First-principles data

[HSE06] CoAu5In4 in Cm, (010) surface, 6.6 Å film (remark: doubtful: it includes the strain energy of another functional's geometry): surface energy = 0.42 J m-2